[MACE-MPA-0 (machine-learned potential)] Zn5Pd2 [P4/mbm, tetragonal], (100) surface plane, 8.7 Å film: surface formation energy = 1.0 J/m2